Simulation summary

monolayer HfSe2 on Au(100) by r²SCAN+rVV10 with HSE06 band edges (remark: this method failed a lab check: a barrier's change between two contacts, against spectra) -> n-type SBH 0.265 eV, p-type SBH 0.871 eV
amorphous Ga0.9La0.1O1.5 on 4H-SiC by dielectric-dependent PBE0 (remark: a learned potential made the glass) -> calculated energy gap of the insulator 4.922 eV
In(101)–Pt₂Si(101) (ThH2 structure) interface by r²SCAN+rVV10 (remark: this method failed its lab check) -> interfacial work of separation 2.06 J/m², work of adhesion (capped at twice the metal surface energy) 1.03 J/m², Young contact angle θ_Y 0 °
Co(0001)–BaWO₄(101) (scheelite structure) interface by r²SCAN+rVV10 with HSE06 band edges -> n-type SBH 2.45 eV
VZn3 on AlN(000-1) by r²SCAN -> interface energy per unit area 1.60 J/m²
SrₓPb₁₋ₓHfO₃ (x = 0.5)/PbZrO₃ heterostructure, strained to PbZrO₃ (001) by a dielectric-dependent hybrid+SOC (remark: this method failed a lab check: barrier for electrons) -> conduction-band edge of PbZrO₃ above that of Sr₀.₅Pb₀.₅HfO₃ -0.793 eV
LiB₃O₅(100) [Pna2₁]/Na₂S₅(011) [Pnma] stack by r²SCAN+rVV10 -> interfacial work of separation 0.46 J/m², shortest interatomic distance across the interface 2.30 angstrom, interfacial dipole shift -0.49 eV
AlAs(110) [F-43m]/GaAs(110) [F-43m] interface by r²SCAN+rVV10 with dielectric-dependent hybrid r²SCAN band edges (remark: this method missed its lab check) -> conduction-band edge of AlAs above that of GaAs 0.21 eV; vs measured: the interface of GaAs with AlAs: conduction band offset = 0.29 eV (AlAs's edge is the higher, 300 K)
Ba on ZnO(0001) by r²SCAN with HSE06 band edges (remark: this method failed its lab check) -> n-type SBH -1.21 eV, p-type SBH 3.71 eV
NiSi(001) film on Si(001) substrate, Pd on the Ni site at the interface, impurity sheet density 0.56×10¹⁴ cm⁻² by r²SCAN (remark: the contact is strongly strained; an idealized interface; this method failed its lab check) -> ΔE_seg (NiSi bulk → interface) -0.35 eV
PdPb₂–6H-SiC(000-1) interface by r²SCAN -> interface energy per unit area 1.58 J/m²
Pb₂O₃(10-2) [P2₁/c]/PbZrO₃(011) [Pbam] interface by r²SCAN+rVV10 with HSE06 band edges -> valence-band edge of Pb₂O₃ above that of PbZrO₃ 0.12 eV, conduction-band edge of Pb₂O₃ above that of PbZrO₃ -1.43 eV
HgₓMg₁₋ₓS (x = 0.5)/GaAs₁₋ₓPₓ (x = 0.5) heterostructure, strained to Ge (110) by HSE06+SOC -> valence-band edge of Hg₀.₅Mg₀.₅S above that of GaAs₀.₅P₀.₅ -1.136 eV, calculated E_g(Hg₀.₅Mg₀.₅S) 2.008 eV, calculated E_g(GaAs₀.₅P₀.₅) 1.643 eV
WN(10-10) [P-6m2]/Ac₂O₃(0001) [P-3m1] stack by r²SCAN+rVV10 (remark: this method failed a lab check: work of separation) -> interfacial work of separation 1.28 J/m²
Fddd Sc2S3(001) on F-43m SiC(110) by r²SCAN+rVV10 with HSE06 band edges -> valence-band edge of Sc₂S₃ above that of SiC -0.34 eV, conduction-band edge of Sc₂S₃ above that of SiC -0.64 eV
Co(0001) on MgF2(110) (rutile structure) by r²SCAN+rVV10 (remark: this method failed a lab check: a work of adhesion's change between two substrates) -> interfacial work of separation 0.63 J/m², work of adhesion (capped at twice the metal surface energy) 0.63 J/m², Young contact angle θ_Y 139 °